## m-HfO2(001), bare and reconstructed, then with O replaced by 2 Br at 2.8 per nm², recoil ejection of HfBr from the surface, collective outward-normal kick to HfBr, 3 Hf-O and 1 Hf-Br surface bonds, Hf 2.47 Å below the highest atom, 1.06 nm² cell, 0 K
r2SCAN molecular dynamics results
remark: not checked against measurements; may be off, as the trajectory didn't conserve energy well
estimated asymptotic outward kinetic energy of HfBr2O for an initial recoil energy of 15.04 eV: 0.77 eV